Computed values

KB2AsO6 in R-3, rhombohedral / SevenNet-0 (machine-learned potential) / E_f: -2.0 eV atom⁻¹
C20F18 in C2, monoclinic / HSE06+D3 / atomic volume: 12 Å^3/atom
Ti2PtNiSi2 in R3m / PET-OMat-S+D3(BJ) (machine-learned potential) / B0: 171 GPa
TaAg8 in I4/mmm, tetragonal, -1.6% isotropic strain within the (001) plane / hybrid DFT (HSE06) / electronic density of states near the Fermi level (within about 0.2 eV): 0.469 states/eV per atom
Ag5Cu4 in I4/mmm / DFT (PBEsol) / atomic volume: 14 Å^3/atom
σ-Ni2P2O7 in P21/c / hybrid DFT (HSE06) (remark: not the ground state) / total magnetic moment per atom: 0.4 μB per atom
B2 W0.5Mo0.5 in Pm-3m, cubic, +1% isotropic strain within the (001) plane / DFT (LDA) / atomic volume: 15 Å^3/atom
TiSHCl in R3m / optB86b-vdW (remark: doubtful: it includes the strain energy of another functional's geometry) / E_f: -1.3 eV atom⁻¹
Ta3MoN2 in P3m1, +3% biaxial strain in the (0001) plane, other dimensions held / rMS-RPBEl / electronic density of states near the Fermi level (within about 0.2 eV): 0.523 states/eV per atom / strain energy: 36.91 meV atom⁻¹ / average of the two in-plane principal stresses (tension taken as positive): 14.67 GPa
LiTaSe3 in R3c, rhombohedral / DFT (r2SCAN) / E_f: -0.9 eV atom⁻¹
Ag3CuSe2 in R32, rhombohedral / DFT (r2SCAN) / theoretical density: 7.110 g/cm3 / mean nearest-neighbour (NN) spacing: 2.511 Å / a-axis lattice constant: 7.271 Å / c: 8.343 Å / average Cu-site bond length (2 nearest neighbors): 2.301 Å [observed: Ag1.5Cu0.5Se (alloy, fcc, Fm-3m): density = 7.9 g/cm³ (573 K, X-ray diffraction)]
MnBi2O6 in P-31m, trigonal / MS2 (remark: not the ground state) / electronic density of states near the Fermi level (within about 0.2 eV): 0.315 states/eV per atom / spin polarization P close to the Fermi level: -0.21 % / maximum spin magnetic moment on a single atom: 2.655 μ_B